DFT results

formula, case, functional, remark, "binding energy ΔE_b at E_F − E_V(Si) = 0 (reference: F interstitial 8.0 Å into the Si, positive for a bound state) [eV]", energy required to move the bound F to an interstitial site 8.0 Å into the Si when the Fermi level lies at mid-gap of Si [eV], "F binding energy referenced to an interstitial site 8.0 Å inside the Si (Fermi energy at the CBM of Si, positive if favorable) [eV]"
Si dangling bond with two Si back bonds and one O back bond near the Si(001)/HfSiO4 interface after F addition, "d = 0.6 Å into Si, interface 2: lower Si(001)/HfSiO4", HSE06, "one site in one model; the site was built around H, so may be tight; a lower structure may be missing; not checked against measurements", 2.42, 3.35, 3.34